Sr2ZrTiO6 (space group Pmm2) was studied in MACE-MPA-0 (machine-learned potential), where its total energy with respect to the P4/mmm structure equals -0.87 meV/atom.
Ba2ZrHfO6 (space group Fm-3m) was studied in MACE-MPA-0 (machine-learned potential), where its total energy with respect to the P4/mmm structure equals -0.95 meV/atom.
Sr2SnTiO6 (space group Fm-3m) was studied in rigid-ion Morse (force field), where its total energy with respect to the P4/mmm structure equals -8.39 meV/atom.
Within WC, AgZn (space group P4/mmm) (relaxed from Cmmm) (remark: doubtful: it includes the strain energy of another functional's geometry) is found to have a total energy with respect to the P4/mmm structure of 0.35 meV/atom.
Within SevenNet-0+D3(BJ) (machine-learned potential), Ba2ZrTiO6 (space group P4mm) is found to have a total energy with respect to the P4/mmm structure of -11.65 meV/atom.
ordered Cd0.5Zn0.5O (space group R-3m) was studied in PBE, where its total energy with respect to the P4/mmm structure equals -64.08 meV/atom.
Sr2PbNbO6 (space group I4/m) was studied in MACE-MPA-0 (machine-learned potential), where its total energy with respect to the P4/mmm structure equals -120.3 meV/atom.
Within SevenNet-0+D3(BJ) (machine-learned potential), Sr2InTaO6 (space group Fm-3m) is found to have a total energy with respect to the P4/mmm structure of -50.09 meV/atom.
Within rigid-ion Morse (force field), ordered Mg0.5Zn0.5O (space group R-3m) is found to have a total energy with respect to the P4/mmm structure of -2.31 meV/atom.
Within SevenNet-0 (machine-learned potential), Pb2ZrNbO6 (space group P4/mmm) (started as Pmmm) is found to have a total energy with respect to the P4/mmm structure of 0.00 meV/atom.
Mg3ZnO4 (space group Pm-3m) was studied in SevenNet-l3i5 (machine-learned potential), where its total energy with respect to the P4/mmm structure equals -1.49 meV/atom.
Within rigid-ion Morse (force field), BST50 (space group Fm-3m) is found to have a total energy with respect to the P4/mmm structure of 5.66 meV/atom.